Computed values

wurtzite AlP [P63mc] | PBEsol | calculated lowest direct band-gap energy E_dir 2.313 eV [experiment: AlP (F-43m): smallest direct gap = 3.6 eV (298 K, at zone centre)]
trigonal Co2OTe [P3m1, trigonal], +1.2% uniaxial deformation along [11-20] | PBEsol | lattice parameter along the a axis 3.409 Å | lattice constant c 5.785 Å | density 7.385 g/cm³ | mean nearest-neighbor separation 2.007 Å | min. O–1NN distance 1.824 Å | maximum distance from O to its first-shell neighbors 1.980 Å